GaCuTa [I4/mmm, #139]; r2SCAN meta-GGA; Ta 5d projected DOS at the Fermi level (states/eV per Ta atom): 0.74; Cu 3d projected DOS at the Fermi level (states/eV per Cu atom): 0.10; Ga 4s projected DOS at the Fermi level (states/eV per Ga atom): 0.025; Ga 4p projected DOS at the Fermi level (states/eV per Ga atom): 0.14